With optB88-vdW, we obtain for WSSe (P-6m2, no. 187) (pressurized to 1 GPa) a volume of 19.4 Å3/atom.